monoclinic InBN2 (No. 8); rVV10 (remark: doubtful: the result may have an error that comes from the set-up or the analysis); mean distance from the In site to its first shell of neighbours: 2.276 Å
monoclinic In4GeO8 (No. 12); DFT-r2SCAN; mean distance from the In site to its first shell of neighbours: 2.129 Å
monoclinic In4PO4I (No. 12); DFT-r2SCAN; mean distance from the In site to its first shell of neighbours: 2.197 Å
monoclinic In4N3F3 (No. 5); DFT-PBEsol; mean distance from the In site to its first shell of neighbours: 2.226 Å
monoclinic AlIn3O6 (No. 8); DFT-PBEsol; mean distance from the In site to its first shell of neighbours: 2.121 Å
monoclinic In2B4N5As (No. 8); r2SCAN+rVV10; mean distance from the In site to its first shell of neighbours: 2.115 Å
monoclinic InB2N2Sb (No. 8); DFT-PBEsol; mean distance from the In site to its first shell of neighbours: 2.182 Å
monoclinic In2B3N3P2 (No. 8); DFT-r2SCAN; mean distance from the In site to its first shell of neighbours: 2.153 Å